vanadium aluminum carbide in No. 194, decohesion between adjacent (0001) planes, MAX phase, V/Al cleavage between layers spaced 2.15 Å apart by PBEsol on rescaled r²SCAN geometries (remark: not checked against measurements; may be of another magnetic state) -> work of cleavage into two relaxed (1×1) surfaces 5.04 J/m², rigid W$_{sep}$ (both faces together, unrelaxed) 5.13 J/m², peak cohesive stress in unrelaxed cleavage, approximated by the stress at r2SCAN's peak-stress opening 30.8 GPa
RuO2 in P42/mnm, cleavage on the (110) plane, rutile-type structure, cut between atomic planes 0.70 Å apart, with O outermost on both sides by RPBE on rescaled r²SCAN geometries (remark: not checked against measurements) -> work of cleavage into two relaxed (1×1) surfaces 1.722 J/m²
aluminum nitride in No. 186, decohesion between adjacent (10-11) planes, wz, cut across an interplanar spacing of 0.39 Å, Al outermost on each side by r2SCAN (remark: not checked against measurements; may depend on the slab's thickness) -> work of cleavage into two relaxed (1×1) surfaces 6.90 J/m², rigid W$_{sep}$ (both faces together, unrelaxed) 8.69 J/m², rigid W$_{sep}$ per broken bond 3.17 eV
molybdenum in No. 229, brittle cleavage along a (100) sheet of Ta solutes occupying Mo lattice sites, Γ_Ta = 2.52 nm⁻² (1 per 4 primitive 2D cells), cell charge q = 0, cleaved between atomic planes spaced by 1.58 Å by r²SCAN+rVV10 on r²SCAN geometries (remark: not checked against measurements; may be of another magnetic state; r2SCAN probably overstates the clean faces' magnetism) -> relaxed W$_{sep}$ (total for the two surfaces) 7.60 J/m²
Pt3Ti in Pm-3m, cleavage on the (100) plane, L12 structure, cut between atomic planes 1.96 Å apart, with Pt and Ti outermost on one side and Pt on the other by RPBE on rescaled r²SCAN geometries (remark: not checked against measurements) -> work of cleavage into two relaxed (1×1) surfaces 3.80 J/m², rigid W$_{sep}$ (both faces together, unrelaxed) 4.03 J/m², peak cohesive stress in unrelaxed cleavage, approximated by the stress at r2SCAN's peak-stress opening 29.8 GPa
zirconium diboride in No. 191, decohesion between adjacent (10-11) planes, AlB$_{2}$ prototype, cleavage between planes spaced 1.45 Å, both surfaces ending in B by RPBE on rescaled r²SCAN geometries (remark: not checked against measurements) -> work of cleavage into two relaxed (1×1) surfaces 5.31 J/m², rigid W$_{sep}$ (both faces together, unrelaxed) 5.71 J/m², peak cohesive stress in unrelaxed cleavage, approximated by the stress at r2SCAN's peak-stress opening 44.9 GPa
BP in F-43m, cleavage on the (111) plane, cut between atomic planes 1.96 Å apart, with B outermost on one side and P on the other, reconstructed in a cell of 3.21 × 5.55 Å by r²SCAN+rVV10 on r²SCAN geometries (remark: not checked against measurements; may depend on the slab's thickness) -> work of cleavage into two relaxed surfaces with the energetically most favourable structure found at the r2SCAN level 5.16 J/m²
copper in No. 225, brittle cleavage along a (111) sheet of S solutes occupying Cu lattice sites, sulfur sheet concentration 18.09/nm², equivalent to 1 in each primitive planar cell, neutral supercell, split at an interlayer distance of 2.06 Å by RPBE on rescaled r²SCAN geometries (remark: not checked against measurements) -> relaxed W$_{sep}$ (total for the two surfaces) 0.382 J/m²
iron palladium in No. 123, decohesion between adjacent (001) planes, L10-ordered, one face Fe-terminated and the other Pd-terminated, cut across a 1.86 Å interplanar gap by r²SCAN+rVV10 on rescaled PBEsol geometries (remark: not checked against measurements) -> work of cleavage into two relaxed (1×1) surfaces 4.76 J/m², rigid W$_{sep}$ (both faces together, unrelaxed) 4.82 J/m², maximum traction under rigid separation (estimated at the PBEsol peak-traction opening) 29.2 GPa
ruthenium metal in No. 194, brittle cleavage along a (0001) sheet of V solutes occupying Ru lattice sites, Γ_V = 3.95 nm⁻² (1 per 4 primitive 2D cells), cell charge q = 0, cleaved between atomic planes spaced by 2.13 Å by r²SCAN+rVV10 on r²SCAN geometries (remark: not checked against measurements; r2SCAN probably overstates the clean faces' magnetism) -> relaxed W$_{sep}$ (total for the two surfaces) 6.56 J/m²
BaF2 in Fm-3m, cleavage on the (211) plane, fluorite-type structure, cut between atomic planes 1.26 Å apart, with Ba and F outermost on both sides by r2SCAN (remark: not checked against measurements; the clean faces are a reconstruction, which may need heat to form) -> work of cleavage into two relaxed (1×1) surfaces 1.072 J/m²
Ni2Al3 in P-3m1, cleavage on the (11-20) plane, D513 structure, cut between atomic planes 2.00 Å apart, with Ni and Al outermost on both sides by PBEsol on rescaled r²SCAN geometries (remark: not checked against measurements) -> work of cleavage into two relaxed (1×1) surfaces 3.79 J/m², rigid W$_{sep}$ (both faces together, unrelaxed) 3.86 J/m², peak cohesive stress in unrelaxed cleavage, approximated by the stress at r2SCAN's peak-stress opening 25.5 GPa
aluminium oxide in No. 167, decohesion between adjacent (10-11) planes, corundum-type structure, with a stepped cut in a cell of 5.13 × 8.46 Å at 95° by r²SCAN+rVV10 on r²SCAN geometries (remark: not checked against measurements) -> work of cleavage into two relaxed surfaces with the energetically most favourable structure found at the r2SCAN level 5.19 J/m²
cobalt in No. 194, brittle cleavage along a (0001) sheet of Cr solutes occupying Co lattice sites, Γ_Cr = 4.78 nm⁻² (1 per 4 primitive 2D cells), cell charge q = 0, cleaved between atomic planes spaced by 1.98 Å by RPBE on rescaled PBEsol geometries (remark: not checked against measurements) -> relaxed W$_{sep}$ (total for the two surfaces) 3.85 J/m²
SnO2 in P42/mnm, cleavage on the (101) plane, rutile-type structure, cut between atomic planes 1.03 Å apart, with O outermost on both sides by r²SCAN+rVV10 on r²SCAN geometries (remark: not checked against measurements) -> work of cleavage into two relaxed (1×1) surfaces 3.87 J/m², rigid W$_{sep}$ (both faces together, unrelaxed) 4.63 J/m², peak cohesive stress in unrelaxed cleavage, approximated by the stress at r2SCAN's peak-stress opening 36.9 GPa
nickel disilicide in No. 225, decohesion between adjacent (100) planes, fluorite, interlayer spacing at the cut 1.35 Å, complementary Si and Ni terminations by RPBE on rescaled r²SCAN geometries (remark: not checked against measurements) -> work of cleavage into two relaxed (1×1) surfaces 2.77 J/m², rigid W$_{sep}$ (both faces together, unrelaxed) 3.11 J/m², peak cohesive stress in unrelaxed cleavage, approximated by the stress at r2SCAN's peak-stress opening 21.6 GPa
titanium trialuminide in No. 139, decohesion between adjacent (101) planes, D0₂₂, 0.87 Å interlayer spacing across the cut, pure-Al outer layer on each face by RPBE on rescaled r²SCAN geometries (remark: not checked against measurements; may be of another magnetic state) -> work of cleavage into two relaxed (1×1) surfaces 3.46 J/m², rigid W$_{sep}$ (both faces together, unrelaxed) 3.62 J/m², peak cohesive stress in unrelaxed cleavage, approximated by the stress at r2SCAN's peak-stress opening 21.5 GPa
BeTe in F-43m, cleavage on the (100) plane, cut between atomic planes 1.42 Å apart, with Be outermost on one side and Te on the other by PBEsol on rescaled r²SCAN geometries (remark: not checked against measurements; the clean faces are a reconstruction, which may need heat to form; may depend on the slab's thickness) -> work of cleavage into two relaxed (1×1) surfaces 3.05 J/m²
cerium(IV) oxide in No. 225, decohesion between adjacent (311) planes, fluorite structure, cleaved between atomic layers 0.82 Å apart, both surfaces O-terminated by r²SCAN+rVV10 on r²SCAN geometries (remark: not checked against measurements; the clean faces are a reconstruction, which may need heat to form) -> work of cleavage into two relaxed (1×1) surfaces 3.24 J/m²
palladium monosilicide in No. 62, decohesion between adjacent (100) planes, structure of MnP type with axes ordered b < a < c, corrugated cut with 0.03 Å interdigitation of the halves, Pd terminations top and bottom by r2SCAN (remark: not checked against measurements) -> work of cleavage into two relaxed (1×1) surfaces 3.20 J/m²
metallic rhodium in No. 225, brittle cleavage along a (111) sheet of Ta solutes occupying Rh lattice sites, Γ_Ta = 4.0 nm⁻² (1 per 4 primitive 2D cells), cell charge q = 0, cleaved between atomic planes spaced by 2.19 Å by r2SCAN (remark: not checked against measurements; r2SCAN probably overstates the clean faces' magnetism) -> relaxed W$_{sep}$ (total for the two surfaces) 4.85 J/m²
germanium in No. 227, decohesion between adjacent (111) planes, interlayer spacing 2.46 Å at the cleavage plane, 4.02 Å × 6.96 Å reconstruction cell by r²SCAN+rVV10 on r²SCAN geometries (remark: not checked against measurements) -> work of cleavage into two relaxed surfaces with the energetically most favourable structure found at the r2SCAN level 2.53 J/m²
cobalt monosilicide in No. 198, decohesion between adjacent (110) planes, B20 type, cut across a 0.39 Å interlayer gap, Si-terminated on both halves by r²SCAN+rVV10 on r²SCAN geometries (remark: not checked against measurements; r2SCAN probably overstates the clean faces' magnetism) -> work of cleavage into two relaxed (1×1) surfaces 4.79 J/m², rigid W$_{sep}$ (both faces together, unrelaxed) 4.99 J/m², peak cohesive stress in unrelaxed cleavage, approximated by the stress at r2SCAN's peak-stress opening 40.4 GPa
Si in P63/mmc, cleavage on the (0001) plane, hexagonal-diamond structure, cut between atomic planes 2.37 Å apart, reconstructed in a cell of 3.83 × 6.63 Å by r²SCAN+rVV10 on r²SCAN geometries (remark: not checked against measurements; may depend on the slab's thickness) -> work of cleavage into two relaxed surfaces with the energetically most favourable structure found at the r2SCAN level 3.22 J/m²